{"compound": "MnPO4", "space_group": "Cmcm", "system": "+2% biaxial strain in the (001) plane", "method": "PBE", "calculated band gap [eV]": 0.00}
{"compound": "Pb2SnTiO6", "space_group": "R3m", "system": "(0001) in-plane biaxial strain of -1%", "method": "PBE", "energy relative to the unstrained cell [meV/atom]": 2.667, "mean in-plane stress, positive in tension [GPa]": -2.902}